Calculated properties

crystal & space group & method & result \\
\hline
CaY2S4 & Fd-3m & r2SCAN+rVV10 & electron DOS effective mass 0.88 m_0; N$_{c}$ at 300 K 2.1e+19 per cm³; gap to the next-higher conduction band 0.00 eV; effective hole mass 2.6 m_0; hole DOS effective mass 8.9 m_0; effective valence band density of states (300 K) 6.7e+20 per cm³ \\
RhPSe & Pbca & r2SCAN & electron DOS effective mass 0.98 m_0; N$_{c}$ at 300 K 2.4e+19 per cm³; gap to the next-higher conduction band 0.00 eV; effective hole mass 0.52 m_0; hole DOS effective mass 1.3 m_0; effective valence band density of states (300 K) 3.6e+19 per cm³ \\
RbMgPO4 & Pnma & r2SCAN & electron DOS effective mass 0.51 m_0; N$_{c}$ at 300 K 9.2e+18 per cm³; gap to the next-higher conduction band 1.53 eV; effective hole mass 2.9 m_0; hole DOS effective mass 5.8 m_0; effective valence band density of states (300 K) 3.5e+20 per cm³ \\
KScGe$_{2}$O$_{6}$ & C2/c & r2SCAN & electron DOS effective mass 0.56 m_0; N$_{c}$ at 300 K 1.1e+19 per cm³; gap to the next-higher conduction band 1.12 eV; effective hole mass 5.2 m_0; hole DOS effective mass 5.0 m_0; effective valence band density of states (300 K) 2.8e+20 per cm³ \\
SrNi$_{2}$V$_{2}$O$_{8}$ & I4$_{1}$cd & r2SCAN+U & electron DOS effective mass 9.3 m_0; N$_{c}$ at 300 K 7.1e+20 per cm³; E(next same-spin CB) − E(lowest CB) 0.00 eV; effective hole mass 15 m_0; hole DOS effective mass 11 m_0; effective valence band density of states (300 K) 9.1e+20 per cm³ \\
Eu$_{3}$MgTa$_{2}$O$_{9}$ & P$\bar{3}$m1 & r2SCAN & electron DOS effective mass 0.34 m_0; N$_{c}$ at 300 K 5e+18 per cm³; E(next same-spin CB) − E(lowest CB) 0.11 eV; energy separation to the opposite-spin conduction band minimum 0.18 eV; effective hole mass 38 m_0; hole DOS effective mass 23 m_0 \\
BaCeAgS$_{3}$ & Cmcm & r2SCAN+rVV10 & electron DOS effective mass 1.0 m_0; N$_{c}$ at 300 K 2.6e+19 per cm³; E(next same-spin CB) − E(lowest CB) 0.16 eV; hole DOS effective mass 32 m_0; effective valence band density of states (300 K) 4.6e+21 per cm³; VB1–VB2 splitting in the spin channel of the VBM 0.00 eV \\
AgRhO$_{2}$ & P6$_{3}$/mmc & r2SCAN & electron DOS effective mass 1.7 m_0; N$_{c}$ at 300 K 5.4e+19 per cm³; gap to the next-higher conduction band 0.97 eV; effective hole mass 2.6 m_0; hole DOS effective mass 12 m_0; effective valence band density of states (300 K) 1.1e+21 per cm³ \\
C$_{8}$H$_{8}$CaO$_{8}$ & P$\bar{1}$ & r2SCAN+rVV10 & electron DOS effective mass 1.9 m_0; N$_{c}$ at 300 K 6.8e+19 per cm³; gap to the next-higher conduction band 0.10 eV; hole DOS effective mass 21 m_0; effective valence band density of states (300 K) 2.4e+21 per cm³; energy separation between the two highest valence bands 0.13 eV \\
C$_{24}$H$_{40}$N$_{2}$O$_{12}$ & P$\bar{1}$ & r2SCAN+rVV10 & electron DOS effective mass 12 m_0; N$_{c}$ at 300 K 1e+21 per cm³; gap to the next-higher conduction band 1.56 eV; effective hole mass 6.0 m_0; hole DOS effective mass 8.5 m_0; effective valence band density of states (300 K) 6.2e+20 per cm³ \\
BaAu$_{2}$F$_{8}$ & I$\bar{4}$ & r2SCAN & electron DOS effective mass 14 m_0; N$_{c}$ at 300 K 1.3e+21 per cm³; gap to the next-higher conduction band 0.01 eV; effective hole mass 38 m_0; hole DOS effective mass 21 m_0; effective valence band density of states (300 K) 2.4e+21 per cm³ \\
Tl3Mg2PaSe6 & C2/m & r2SCAN+rVV10 & electron DOS effective mass 16 m_0; N$_{c}$ at 300 K 1.6e+21 per cm³; gap to the next-higher conduction band 0.05 eV; effective hole mass 0.60 m_0; hole DOS effective mass 0.83 m_0; effective valence band density of states (300 K) 1.9e+19 per cm³ \\
ZnBe3Te4 & P-43m & r2SCAN & electron DOS effective mass 0.33 m_0; N$_{c}$ at 300 K 4.8e+18 per cm³; gap to the next-higher conduction band 0.12 eV; effective hole mass 0.47 m_0; hole DOS effective mass 1.6 m_0; effective valence band density of states (300 K) 4.8e+19 per cm³ \\
CaEuH$_{2}$I$_{2}$ & P4mm & r2SCAN+rVV10 & electron DOS effective mass 0.37 m_0; N$_{c}$ at 300 K 5.6e+18 per cm³; E(next same-spin CB) − E(lowest CB) 0.04 eV; energy separation to the opposite-spin conduction band minimum 0.04 eV; hole DOS effective mass 34 m_0; effective valence band density of states (300 K) 5e+21 per cm³ \\
Ba2Nd2Fe4O11 & Cmmm & r2SCAN+U & electron DOS effective mass 2.0 m_0; N$_{c}$ at 300 K 7.2e+19 per cm³; E(next same-spin CB) − E(lowest CB) 0.17 eV; effective hole mass 2.3 m_0; hole DOS effective mass 5.6 m_0; effective valence band density of states (300 K) 3.4e+20 per cm³ \\
Sr$_{2}$Ca(PO$_{4}$)$_{2}$ & R$\bar{3}$m & r2SCAN & electron DOS effective mass 0.54 m_0; N$_{c}$ at 300 K 9.9e+18 per cm³; gap to the next-higher conduction band 0.62 eV; effective hole mass 3.1 m_0; hole DOS effective mass 5.8 m_0; effective valence band density of states (300 K) 3.5e+20 per cm³ \\
AuGe(PO$_{4}$)$_{2}$ & C2/m & r2SCAN & electron DOS effective mass 5.4 m_0; N$_{c}$ at 300 K 3.1e+20 per cm³; E(next same-spin CB) − E(lowest CB) 3.11 eV; effective hole mass 3.5 m_0; hole DOS effective mass 3.8 m_0; effective valence band density of states (300 K) 1.8e+20 per cm³ \\
Tutton salt Tl$_{2}$Mn(SeO$_{4}$)$_{2}$·6H$_{2}$O & - & r2SCAN+U & electron DOS effective mass 1.2 m_0; N$_{c}$ at 300 K 3.4e+19 per cm³; E(next same-spin CB) − E(lowest CB) 0.00 eV; energy separation to the opposite-spin conduction band minimum 0.00 eV; hole DOS effective mass 12 m_0; effective valence band density of states (300 K) 1e+21 per cm³ \\
VCrGa & I4mm & r2SCAN & electron DOS effective mass 6.1 m_0; N$_{c}$ at 300 K 3.7e+20 per cm³; E(next same-spin CB) − E(lowest CB) 0.52 eV; energy separation to the opposite-spin conduction band minimum 0.15 eV; effective hole mass 2.0 m_0; hole DOS effective mass 2.1 m_0 \\
La4As2O3S6 & Iba2 & r2SCAN & electron DOS effective mass 1.0 m_0; N$_{c}$ at 300 K 2.6e+19 per cm³; gap to the next-higher conduction band 0.39 eV; effective hole mass 2.2 m_0; hole DOS effective mass 1.9 m_0; effective valence band density of states (300 K) 6.4e+19 per cm³ \\
K$_{2}$CaMnBr$_{6}$ & R$\bar{3}$ & r2SCAN+U+rVV10 & electron DOS effective mass 5.4 m_0; N$_{c}$ at 300 K 3.1e+20 per cm³; E(next same-spin CB) − E(lowest CB) 0.02 eV; effective hole mass 13 m_0; hole DOS effective mass 15 m_0; effective valence band density of states (300 K) 1.4e+21 per cm³ \\
CaCe$_{2}$Se$_{4}$ & I$\bar{4}$2d & r2SCAN+rVV10 & electron DOS effective mass 26 m_0; N$_{c}$ at 300 K 3.4e+21 per cm³; E(next same-spin CB) − E(lowest CB) 0.00 eV; hole DOS effective mass 26 m_0; effective valence band density of states (300 K) 3.4e+21 per cm³; VB1–VB2 splitting in the spin channel of the VBM 0.00 eV \\
Na2UMo2O10 & P212121 & r2SCAN & electron DOS effective mass 32 m_0; N$_{c}$ at 300 K 4.4e+21 per cm³; gap to the next-higher conduction band 0.00 eV; effective hole mass 4.5 m_0; hole DOS effective mass 7.1 m_0; effective valence band density of states (300 K) 4.7e+20 per cm³ \\
Y4Zr3O12 & P1 & r2SCAN & electron DOS effective mass 2.8 m_0; N$_{c}$ at 300 K 1.2e+20 per cm³; gap to the next-higher conduction band 0.20 eV; effective hole mass 7.6 m_0; hole DOS effective mass 16 m_0; effective valence band density of states (300 K) 1.5e+21 per cm³ \\
Ce$_{2}$PoO$_{6}$ & P$\bar{3}$m1 & r2SCAN & electron DOS effective mass 31 m_0; N$_{c}$ at 300 K 4.3e+21 per cm³; gap to the next-higher conduction band 0.04 eV; effective hole mass 3.7 m_0; hole DOS effective mass 8.0 m_0; effective valence band density of states (300 K) 5.7e+20 per cm³ \\
K3Ca2MoO6 & C2/m & r2SCAN+U & electron DOS effective mass 9.4 m_0; N$_{c}$ at 300 K 7.2e+20 per cm³; E(next same-spin CB) − E(lowest CB) 0.01 eV; effective hole mass 46 m_0; hole DOS effective mass 21 m_0; effective valence band density of states (300 K) 2.5e+21 per cm³ \\
RbInH$_{2}$ & Pnma & r2SCAN & electron DOS effective mass 1.9 m_0; N$_{c}$ at 300 K 6.7e+19 per cm³; gap to the next-higher conduction band 0.00 eV; effective hole mass 0.32 m_0; hole DOS effective mass 2.0 m_0; effective valence band density of states (300 K) 7.1e+19 per cm³ \\
Na5TlF8 & I-4 & r2SCAN & electron DOS effective mass 0.80 m_0; N$_{c}$ at 300 K 1.8e+19 per cm³; energy separation between the two highest valence bands 0.00 eV \\
CuFe$_{2}$O$_{4}$ & P4$_{1}$22 & r2SCAN+U & electron DOS effective mass 0.75 m_0; N$_{c}$ at 300 K 1.6e+19 per cm³; E(next same-spin CB) − E(lowest CB) 0.06 eV; energy separation to the opposite-spin conduction band minimum 1.24 eV; effective hole mass 8.6 m_0; hole DOS effective mass 6.2 m_0 \\
MnV$_{3}$Sb$_{2}$(PO$_{4}$)$_{6}$ & P1 & r2SCAN+U & electron DOS effective mass 9.3 m_0; N$_{c}$ at 300 K 7.1e+20 per cm³; E(next same-spin CB) − E(lowest CB) 0.01 eV; energy separation to the opposite-spin conduction band minimum 0.98 eV; effective hole mass 21 m_0; hole DOS effective mass 10 m_0 \\
triclinic RuCu2AgF8 & P-1, triclinic & r2SCAN & electron DOS effective mass 2.8 m_0; N$_{c}$ at 300 K 1.2e+20 per cm³; E(next same-spin CB) − E(lowest CB) 0.19 eV; energy separation to the opposite-spin conduction band minimum 1.79 eV; effective hole mass 2.7 m_0; hole DOS effective mass 3.0 m_0 \\
Sr$_{2}$YBiO$_{6}$ & R$\bar{3}$ & r2SCAN & electron DOS effective mass 1.4 m_0; N$_{c}$ at 300 K 4e+19 per cm³; gap to the next-higher conduction band 3.07 eV; effective hole mass 2.7 m_0; hole DOS effective mass 8.1 m_0; effective valence band density of states (300 K) 5.7e+20 per cm³ \\